{"compound": "amorphous HfO₂ with 2 Cl substituted for each O at 5.0 per nm², from the bare surface", "system": "recoil ejection of HfCl3 from the surface, Hf at z_top − 1.94 Å (z_top = highest atom), HfCl₃ kicked as one unit along the outward normal, bonded to the surface via 1 Hf-O and 2 Hf-Cl, A = 1.19 nm², T = 0 K", "method": "HSE06 on r2SCAN geometries", "remark": "not checked against measurements; a learned potential made the glass", "neutral HfCl₃ removal energy at frozen geometry [eV]": 6.68}
{"compound": "SiO₂(101) (α-cristobalite, 4.9 single silanols/nm²)", "system": "band of the Si-O stretch of O bonded to Hf and Si (mixed with the Hf-O stretch of O bonded to Hf and Si; one mode per cell) at the reacting site before the step O-HfCl3* + glycol → O-HfCl2(OCH2CH2OH)* + HCl (earlier: HfCl4 binds at O-H and loses Cl as HCl), 1.6 nm² supercell", "method": "rev-vdW-DF2", "average bond length for the stretching mode [Å]": 1.631}
{"compound": "Σ13 (320)[001] symmetric tilt grain boundary in fcc Cu", "system": "pulled perpendicular to the grain boundary at fixed cross-section and 0 K, 50-site bicrystal cell, 3.6 Å across at minimum, grains 13 Å thick, energy cutoff of 450 eV", "method": "DFT (PBEsol)", "remark": "not checked against measurements; usually a few % past an instability", "ideal strength in tension, taken as the highest normal stress [GPa]": 20.0}
{"compound": "clean Rh(111)", "system": "surface Rh atom (bonded to 9 Rh, and to Cl and Ta of the adsorbate; 0.1 Å above the adsorbate-free surface's top heavy atom; one of 2 alike) beside the adsorbed product of the step TaCl5 → TaCl4* + Cl*, adsorbed at a surface density of 1.01 × 10¹⁴ per cm²", "method": "PBEsol ΔSCF on r2SCAN+rVV10 geometries", "remark": "its lab check passed, but had no case like this; the product may have lower forms", "Rh 3d5/2 core-level binding energy (CLBE, Fermi-level reference, aligned to one measured peak) [eV]": 306.95, "Rh 3d5/2 relative binding energy (substrate line set to zero) [eV]": -0.27}
{"compound": "4H-SiC", "system": "Ge-for-Si substitution complexed with a B-for-C substitution (GeSi–BC), 4H polytype, charge +1, spin 1, on the hexagonal site of Si and the quasi-cubic site of C, about C1 symmetry, nucleus: Si with 3 C at 1.87 to 1.88 Å and 1 B at 2.00 Å, 2.0 Å from the atom with the most spin", "method": "HSE06 hybrid DFT", "remark": "the ground state is unsure", "Voronoi atomic spin population ρ [electrons]": 0.082, "p contribution to the site's PAW-sphere spin magnetisation [electrons]": 0.043, "d-orbital spin population in the atom's PAW sphere [electrons]": 0.019}
{"compound": "one HCl molecule on free-standing monolayer h-BN with a 16-atom hole (four rings, fused as in pyrene) whose 10 rim atoms each carry one H", "system": "the relaxed defect's two sides differ, and one is called the upper, in its physisorption well on the upper side", "method": "r2SCAN+rVV10", "Cl-H bond length in the molecule [Å]": 1.281, "maximum displacement of the membrane atoms [Å]": 0.50, "total spin moment M_s [μ_B]": 0.00}
{"compound": "amorphous Si2N2O with 1.7 NH2, 3.4 OH and 3.4 NH per nm²", "system": "etch step (*N)(*O)2Si(NH2) + HCl(g) → (*N)(*O)2SiCl + NH3(g) (HCl replacing NH2), at the Si that starts bonded to O at 1.63, O at 1.64, N at 1.71 and N at 1.72 Å, whose 1.71 Å bond breaks, 1.18 nm² cell", "method": "r2SCAN+rVV10", "remark": "not checked against measurements; its edge-sharing tetrahedra may be unusually reactive; one patch of a glass that a learned potential made; one site of one small amorphous model; the surface is metastable, as it has a lower form", "reaction energy from separated reactants to separated products [eV]": -0.41, "reaction energy from separated reactants to adsorbed products [eV]": -0.94, "desorption energy E_des of the volatile product [eV]": 0.53}
{"compound": "amorphous 1:4:1 indium-gallium-zinc oxide", "system": "Ga atom (bonded to 5 O; 3.66 Å from the defect) at an O vacancy (charge 0; the missing O was bonded to 3 Ga and 1 Zn; nearest metals Ga at 1.4 Å, Ga at 1.8 Å, Ga at 2.4 Å, Zn at 2.5 Å and Ga at 3.7 Å)", "method": "r2SCAN meta-GGA", "remark": "such values missed their lab check; a learned potential made the glass", "⁷¹Ga QCC (C_Q) [MHz]": 15.8, "electric-field-gradient (EFG) asymmetry η": 0.53}
{"compound": "Br-covered Si(100)-p(2×1) with all dimers doubly occupied (one Br per dimer Si)", "system": "surface Br atom (bonded to Ga of the adsorbate; 2.7 Å above the adsorbate-free surface's top heavy atom) beside reacted GaMe3 (split into C2H6BrGa (with Br from the slab, with no bond to the surface) and CH3 (on Si)), adsorbed at a surface density of 0.85 × 10¹⁴ per cm²", "method": "r2SCAN ΔSCF on r2SCAN+rVV10 geometries", "remark": "its lab check passed, but had no case like this; other products may be lower", "Br 3d5/2 BE (vs. E_vac of the adsorbate-free surface, one-point calibration to experiment) [eV]": 74.02}
{"compound": "H₃PO₄-assisted attack of water on Si(OH)₃-OHf(OH)₃ (a cluster representing hafnium silicate) that breaks the Si–O bond in aqueous solution", "system": "3 additional explicit H₂O, etchant at 1 mol L⁻¹, alternative pathway (associative) rather than the lowest found", "method": "r2SCAN-D4/SMD//B3LYP-D4", "remark": "this method missed its lab check; the metal has fewer neighbors than in many solids, so may react far more easily than its film; the metal may hold too few waters; forms with a further bridge, which can be much lower, were left out", "largest free energy barrier at 25 °C measured from the reactants or any preceding minimum [kJ mol⁻¹]": 84.1}
{"compound": "near-interfacial H_i defect in the SiO₂-on-Si(001) structure (model #2)", "system": "d = 0.1 Å into Si from interface 1, 2-fold Si coordination for q = +1, 1-fold for q = -1", "method": "r2SCAN meta-GGA", "remark": "one site in one model; shallow levels aren't counted; includes a wider rearrangement of the stack; its rebonding leaves an atom further out short of a bond; its depth differs with its charge", "equilibrium trap charge state with E_F at E_v of Si [e]": 1, "q(E_F = E_C), Si [e]": -1}
{"compound": "the aqueous cleavage of the Si-N bond of Si(NH2)2(OH)-NHSiH3 (a cluster model of silicon nitride) by HF2⁻", "system": "1 further explicit water, etchant at 1 mol/L, associative path", "method": "ωB97M-V/SMD//B3LYP-D4", "remark": "this method missed its lab check; probably overstates the barrier, as another protonated group would leave first; with so few waters the barrier may be far off; ωB97M-V's Si-N barriers are far below those from measured etch rates", "gas-phase electronic energy component of the Gibbs free energy of activation at 25 °C [kJ mol⁻¹]": 90.0, "implicit solvation term in ΔG‡ (25 °C) [kJ mol⁻¹]": 6.0, "zero-point energy contribution to the Gibbs free energy of activation at 25 °C [kJ mol⁻¹]": -22.9, "thermal contribution to the activation enthalpy (excluding zero-point energy) at 25 °C [kJ mol⁻¹]": 1.8, "-TΔS term in the Gibbs free energy barrier at 25 °C [kJ mol⁻¹]": -5.3}